Computed values

Task: estimate the HSE06 ΔSCF result for a Zn atom (bonded to 4 O at 1.84 to 2.13 Å; 5.4 Å from the defect's centre; 1.7 Å into the amorphous InGaZnO4 from the interface) at an O vacancy with added H (charge +3; 0.3 Å into the amorphous InGaZnO4 from the interface) in a stack of amorphous SiO$_2$ on an amorphous InGaZnO$_4$ substrate (structural model 2) (remark: atoms' shifts narrowly missed their lab check; one small model of the interface; includes a wider rearrangement of the stack; atoms move off their sites; the passivant doesn't stay bonded at the defect).
Answer: Zn 2p core-level shift (CLS) referenced to the same atom in the defect-free cell 0.82 eV

Q: What does HSE06 ΔSCF on r²SCAN geometries give for a Zn atom (with a share of the trapped electrons; neighbours O at 1.97, 2.03 and 2.06 Å; nearest metal In at 2.64 Å; 1.96 Å from the defect) at an O vacancy with one H 4.2 Å away (charge -1; as H on metal; the missing O was bonded to 2 In and 2 Zn; the metals nearest to the vacant site are In at 1.6 Å, Zn at 2.0 Å, Zn at 2.5 Å, In at 3.1 Å and Zn at 3.3 Å) in amorphous indium-zinc oxide (1:2 In:Zn) (remark: not checked against measurements; a learned potential made the glass; it may ionize in a larger cell; metals trap two of the electrons, and in HSE06 such forms are almost never as stable as charge +1; without the cell's charged background, about 0.2 eV higher per unit of positive charge)?
A: The Zn 2p core-level binding energy shift relative to the Zn average in the defect-free film is -0.03 eV.